Computed values

We ran GGA-PBE on Li2MgSi2O6 (R-3) (at 12 GPa) and found that its density is 3.486 g/cm³, its mean distance to the nearest neighbour is 1.821 Å, its shortest distance from Li to its first shell of neighbours is 1.989 Å, its longest distance from Li to its first shell of neighbours is 1.989 Å and its change in volume is -21.65 %.
We ran GGA-PBE on Dy$_{2}$Fe$_{3}$Ni$_{9}$As$_{7}$ (P-6, hexagonal) and found that its volume is 14 Å³/atom.
We ran PET-OMat-S (machine-learned potential) on BaZrTe$_{3}$ (P6$_{3}$/mmc, hexagonal) (remark: without LO-TO splitting) and found that its highest zone-center phonon frequency is 220 cm-1.
We ran PET-OMat-S (machine-learned potential) on KLiSnN2 (P-4m2) (+0.5% biaxial strain in the (100) plane) and found that its energy relative to the unstrained cell is 0.305 meV/atom and its mean in-plane stress, positive in tension is 0.546 GPa.